Calculated properties

tetragonal PbV₂BaO₆ [P4/mmm]
functional: HSE06
largest spin moment on one atom: 1.144 μB

monoclinic Mn₂CrCl₆ [C2/m]
functional: LDA
largest spin moment on one atom: 4.580 μB